crystal, symmetry, system, theory, change in total magnetic moment of the cell on adding one Al atom [Bohr magnetons]
Lu2Ge2O7 (lutetium digermanate), "C2/m, no. 12", aluminum in an interstitial position (Al_i), r2SCAN, 1
Pd5Si, "C2/m, no. 12", aluminum in an interstitial position (Al_i), PBEsol, 0.00